Computed values

Al1 N7 O2 Si5 Sr1 (P1) was studied in r2SCAN meta-GGA, where its formation enthalpy equals -1.75 eV/atom. Within the RPA on formation and cohesion (on r²SCAN's orbitals), Al2 Mn1 Si1 (P6$_3$/mmc) (remark: from α-Mn) is found to have an E$_f$ (RPA) of -0.23 eV/atom. Within r2SCAN meta-GGA, Er1 N6 Ti4 (Cmcm) is found to have an atomic volume of 10.4 Å^3/atom. Within r²SCAN+rVV10, Al2 Rb2 Sb3 (Pbca) is found to have a bulk modulus B of 23 GPa.